When La2Nb2Ge2N [I4/mmm] is calculated with DFT (r2SCAN), the mean Bader charge (La) is 1.28 e, the mean Bader charge (Nb) is 1.16 e, the mean Bader charge (Ge) is -1.57 e and the mean Bader charge (N) is -1.74 e.

We ran DFT (r2SCAN) on ZrRhIrIn [#216] and found that its mean Bader charge (Zr) is 1.76 e, its mean Bader charge (Rh) is -0.85 e, its mean Bader charge (Ir) is -1.48 e and its mean Bader charge (In) is 0.57 e.